Computed values

Crystal & Symmetry & Case & Method & Remark & Result \\
\hline
Si (Fd-3m) doped with 0.463 at.% substitutional C (2.3×10²⁰ cm⁻³) & - & neutral dopants in a periodic supercell, undoped r2SCAN lattice parameters, without SOC & r2SCAN & not checked against measurements & Ω$_{cell}$ × rms electron–dopant matrix element M$_{kk}$′ for k and k′ 0.39 Å⁻¹ apart at 0.00 eV from the band edge 32 eV Å³ \\
amorphous SiO$_2$ with 4.1 OH/nm² & - & reaction [C4H9O3P]H* + HfCp2Me2 → [C4H9O3P]Hf(C5H5)2Me* + CH4 (HfCp2Me2 = bis(cyclopentadienyl)dimethylhafnium) at a full inhibitor layer of butylphosphonic acid (bound by BuPO3H2 + OH* → PC4H10O3* + H2O; 3.4 per nm²), less one molecule per cell,, A = 1.45 nm², P = 10 Pa & transition-state theory on r2SCAN+rVV10 & not checked against measurements; one patch of a glass that a learned potential made; the slab has a lower form; with estimated vibrations & base-10 logarithm of the per-site net rate in s⁻¹ at 150 °C, assuming no competing reactions -1.5; base-10 logarithm of the per-site net rate in s⁻¹ at 250 °C, assuming no competing reactions -1.6; base-10 logarithm of the per-site net rate in s⁻¹ at 350 °C, assuming no competing reactions -1.7 \\
pair of neutral H and Re atoms in vacuum & - & zero of energy at infinitely separated atoms, lowest electronic state obtained & scalar-relativistic ωB97M-V & not checked against measurements & two-body interaction energy at 0.3 Å separation 504.1 eV; two-body interaction energy at 0.35 Å separation 346.8 eV; two-body interaction energy at 0.4 Å separation 246.5 eV \\
C1 Ta1 & Fm$\bar{3}$m & Mn interstitial (Mn$_{i}$) & optB86b-vdW on r2SCAN geometries & not checked against measurements & E$_{sol}$(Mn) vs. bulk Mn 5.87 eV \\
a Si dangling bond (backed by three Si) near the interface of nitrided SiO2 on Si(001) & - & 1.4 Å into the Si from interface 1 & HSE06 & one site in one model & net spin magnetic moment in charge state +1 0.00 μ_B; shortest bond length of the Si atom, to Si, charge state +1 2.282 Å; q$_{IAO}$(Si), charge state +1 0.23 e \\
Ta$_2$I$_{10}$ in solid form & - & 1-formula-unit primitive cell of a hypothetical P$\bar{1}$ molecular crystal, packed as in the analogous Nb compound & rev-vdW-DF2 & this method missed its lab check on differences between like compounds; melting and decomposition are ignored; the crystal's vibrations may need more k-points; this functional's sublimation energies depend on the pseudopotentials & log10(p$_{vap}$/Pa) at 25 °C -8.4; log10(p$_{vap}$/Pa) at 225 °C 1.1; log10(p$_{vap}$/Pa) at 275 °C 2.4; log10(p$_{vap}$/Pa) at 325 °C 3.4; solid–vapour equilibrium temperature at 1 Torr 538 K \\
Hf1 O4 Zr1 & Pc & N atom occupying an O lattice site (N$_{O}$), polar orthorhombic phase, Hf and Zr in alternate (001) planes, charge +2, spin 1/2, on the O site with 2 Hf and 1 Zr at a mean 2.11 Å, about C1 symmetry, nucleus: N with 1 O at 1.38 Å, 1 Hf at 2.10 Å and 1 Zr at 2.22 Å, part of the defect and with the most spin & r2SCAN on HSE06 geometries & - & quadrupolar coupling constant C$_Q$ for nitrogen-14 -7.03 MHz; spin-up minus spin-down electron count in the atom's Voronoi cell 0.743 electrons \\
aqueous cleavage of the Si-Si bond of Si(OH)-Si at a corner of a ten-atom cage cut from silicon and capped with H, as on a (111) face (a cluster model of silicon) by water & - & in neat water with 3 additional explicit waters, associative route & PBE0-D3(BJ)/SMD//B3LYP-D4 & this method missed its lab check; the change with temperature is unreliable & log10 of the pseudo-first-order Eyring rate constant per bond in s⁻¹ at 80 °C in pure water -3.7; log10 of the pseudo-first-order Eyring rate constant per bond in s⁻¹ at 160 °C in pure water -2.3 \\
cubic BP & - & As atom occupying a B lattice site (As$_{B}$), +1 charge state with 1 unpaired e⁻ & r2SCAN & - & on-site force constant of As along the softest direction 19.7 eV/Å²; middle eigenvalue of the on-site force-constant matrix of As 19.7 eV/Å²; on-site spring constant k$_{max}$ of arsenic in the direction of greatest stiffness 20.2 eV/Å² \\
interstitial H near the a-SiO$_2$/a-InGaZnO$_4$ interface & - & site in a-SiO$_2$ at 4.1 Å from interface no. 2, bound to 1 O in the +1 state and to 1 Si in the -1 state & HSE06 & one site in one model; one charge is only metastable; this method missed its lab check & (+1/0) charge transition level above the VBM of amorphous InGaZnO$_4$ 4.70 eV; thermodynamic transition level (+1/0), energy below the conduction band minimum of amorphous InGaZnO$_4$ -2.08 eV; (+1/0) charge transition level above the VBM of amorphous SiO$_2$ 5.59 eV; thermodynamic transition level (+1/0), energy below the conduction band minimum of amorphous SiO$_2$ 1.89 eV \\
the gas-phase ligand exchange Al(CH3)2Cl + Al(C2H5)3 → Al(C2H5)(CH3)Cl + Al(C2H5)2(CH3) & - & - & ωB97M-V//ωB97X-D3(BJ) & not checked against measurements; no saddle was found, and the real rate may be far lower & log10 per-collision reaction probability (upper bound, 100 °C, high-pressure limit) -0.1; log10 per-collision reaction probability (upper bound, 200 °C, high-pressure limit) -0.1; log10 per-collision reaction probability (upper bound, 300 °C, high-pressure limit) -0.1; log10 per-collision reaction probability (upper bound, 400 °C, high-pressure limit) -0.1 \\
P/CoAl(110) (Al–Co-terminated surface) & - & phosphorus coverage of 1.5 nm⁻², most stable position & rev-vdW-DF2 & - & max. host atom displacement 0.09 Å; lattice distortion energy of the host 0.12 eV \\
interstitial O near the interface of HfO2/SiO2 on Si(110) & - & 0.7 Å into the amorphous SiO2 from interface 3, the second interface of SiO2 with HfO2, bonded to 1 Hf + 1 O at charge 0, bonded to 3 Hf at charge -2 & HSE06 & one site in one model; this method missed its lab check & isotropic 17O hyperfine parameter at the most spin-polarized atom in charge state -1 -54.3 MHz \\
polycrystalline NiAl (CsCl structure) interconnect line with a 1 nm insulating liner & - & trench depth = 2 × width, 295 K, diffuse wall scattering, grains as long as the line is wide & LAK + a Boltzmann-Landauer line model & not checked against measurements; some of the line model's inputs missed their lab checks; the grain boundaries' resistance may not be converged; the grain boundaries' resistance may depend on the cell & line resistance (8 nm trench width) 3190 Ω/μm; line resistance (10 nm trench width) 1530 Ω/μm; line resistance (15 nm trench width) 445 Ω/μm; line resistance (20 nm trench width) 197 Ω/μm; line resistance (50 nm trench width) 18.6 Ω/μm; line resistance (12 nm trench width) 865 Ω/μm \\
non-polar orthorhombic (Pbcn) Hf0.5Zr0.5O2 with Ce on 6.25% of the cation sites & - & stress-free, one quasi-random Hf15Zr15Ce2O64 cell & r2SCAN+rVV10 & not checked against measurements & E − E_Pca2_1 86.8 meV per formula unit \\
pair of neutral Nb and Xe atoms in vacuum & - & head-on impact, CM-frame energies, lowest electronic state obtained & scalar-relativistic ωB97M-V & not checked against measurements & minimum interatomic separation R$_{min}$ in a collision at 1000 eV 0.711 Å; minimum interatomic separation R$_{min}$ in a collision at 3000 eV 0.508 Å \\
Mo(110)-(2×1) with 0.5 ML of O in threefold hollow sites & - & C atom (bonded to F and 2 C; one of 2 alike) of intact adsorbed hexafluorobutadiene, at a coverage of 0.89/nm² & r2SCAN+rVV10 & a bond of the surface opens & C-F bond distance 1.33 Å; smallest bond length d(C–C) 1.34 Å; upper end of the C–C bond-length range 1.49 Å; Δz above the uppermost heavy atom of the adsorbate-free surface 2.1 Å \\
elementary step Al(C$_2$H$_5$)$_3$* → Al(C$_2$H$_5$)$_2$* + C$_2$H$_5$* on IrAl(110) with mixed Al/Ir termination & - & - & RPBE//rev-vdW-DF2 & a bond is so stretched that an adsorbate may be little more than its pieces; it probably has a faster way to split; no saddle, as the path falls straight to the products; the top lies below the separated reactants or products & proposed-path barrier height above the adsorbed initial state -0.05 eV \\
Cu3 Pt1 & Pm$\bar{3}$m & glide on (001) with slip vector 1/2[110], interlayer distance across the slip plane: 1.84 Å & r2SCAN & not checked against measurements & γ$_{usf}$ with in-plane atomic positions held fixed and relaxation along the plane normal 850 mJ/m²; position of the unstable stacking fault as a fraction of the slip vector (normal relaxation only) 0.5; τ$_{max}$ (relaxed only along the normal) 10.96 GPa; generalized stacking fault energy (GSFE) at the end of the slip path, relaxed only normal to the fault plane -19.9 mJ/m² \\
TiO$_2$(101) (anatase, clean surface) & - & ordered monolayer of the amine C6H7N (R-NH2 → RNH2*, R = phenyl), molecules packed at 3.45 per nm², 2 to a cell & rev-vdW-DF2 & - & average number of molecule–surface bonds 1 per molecule; average length of the bonds between the molecule's nitrogen and surface titanium 2.38 Å \\
the gas-phase reaction InMe2(OiPr) + HF → InMe2F + iPrOH & - & - & ωB97M(2)//PBE0-D3(BJ) & not checked against measurements & ΔH$_{rxn}$ at 298 K -41.1 kJ mol⁻¹ \\
La1 Os1 Si3 & I4mm & DFT-r2SCAN optimised crystal structure & HSE06 + Boltzmann transport with a constant mean free path & the same calculation in r2SCAN missed its lab check & ordinary Hall coefficient for B ∥ a and ω$_{cτ}$ ≪ 1 at 295 K (R$_H$ < 0 for electrons) 1.07 ×10⁻¹⁰ m³/C; ordinary weak-field Hall coefficient at 295 K with the field along the c axis (negative for electron-like carriers) 1.86 ×10⁻¹⁰ m³/C; orientation-averaged normal Hall coefficient at 295 K (low field, negative for n-type conduction) 1.33 ×10⁻¹⁰ m³/C \\
bare α-Al$_2$O$_3$ (0001) substrate & - & C atom (in C4H10AlO; bonded to 3 H and Al, and to Al of the surface) of reacted AlMe2(OiPr) (split into C4H10AlO (on Al and O) and CH3 (on Al)), at a coverage of 0.73/nm² & r2SCAN on r2SCAN+rVV10 geometries & other products may be lower & ground-state q$_{Bader}$(C) -0.81 e; Bader charge of C with the core hole (hole charge included) -1.40 e; screening electrons gained by the adsorbate with the core hole (Bader count, which overstates charge transfer) 0.15 \\
a-InGaZnO$_4$ & - & Ga atom (bonded to 4 O; to 5 O without the defect; 2.41 Å from the defect) at an O vacancy (charge 0; the missing O was bonded to 2 Ga and 2 Zn; nearest metals Ga at 1.4 Å, Zn at 1.6 Å, Zn at 2.3 Å, Ga at 2.4 Å and Zn at 3.5 Å) & LAK on r2SCAN geometries & such values missed their lab check; a learned potential made the glass & C_Q(⁷¹Ga) 19.1 MHz \\